DFT results

IrRhPd(10-10) surface (space group P-3m1) (7.0 Å film) was studied in LDA (remark: doubtful: it includes the strain energy of another functional's geometry), where its surface formation energy equals 3.02 J/m2.
Within PET-OMAD-S (machine-learned potential), CaSc4Ga5(110) surface (space group P4/mmm) (4.8 Å film) is found to have a surface formation energy of 1.11 J/m2.
CaRh2GaGe(100) surface (space group I4mm) (4.2 Å film) was studied in r2SCAN+SOC (remark: doubtful: it includes the strain energy of another functional's geometry), where its surface formation energy equals 1.53 J/m2.
MgSeO3(100) surface (space group Pnma) (5.9 Å film) was studied in HSE06, where its surface formation energy equals 0.53 J/m2.
Within PBEsol, the (110) surface of Zr2O (space group Pnnm) (11.4 Å film) is found to have a surface formation energy of 2.12 J/m2.
Within r2SCAN+SOC, BaFeP(100) surface (space group P4/nmm) (5.7 Å film) is found to have a surface formation energy of 0.79 J/m2.
MgBe2P2(11-20) surface (space group P-3m1) (12.7 Å film) was studied in HSE06, where its surface formation energy equals 0.93 J/m2.
Within PBEsol, IrB(100) surface (space group P4/nmm) (4.3 Å film) is found to have a surface formation energy of 2.66 J/m2.